Calculated properties

We ran HSE06 on Y$_2$ScAu$_2$ (101) (P4/mbm, no. 127) (slab thickness = 11.8 Å) and found that its D(E) averaged from about 0.2 eV below to about 0.2 eV above E$_F$ is 0.951 states/eV per atom.

When a neutral vacant Nb site (VNb) in Nb$_2$Sn (I4/mmm, no. 139) (27-atom simulation cell) is calculated with PBEsol, the D(E) averaged from about 0.4 eV below to about 0.4 eV above E$_F$ is 0.628 states/eV per atom.